Calculated properties

According to GLLB-SC, C2H6Cl2SSe (space group P21) has a theoretical smallest direct gap of 4.700 eV.
According to r2SCAN+D3(BJ), S2Se4TaZr2 (space group P3m1) has a theoretical band gap of 0.00 eV.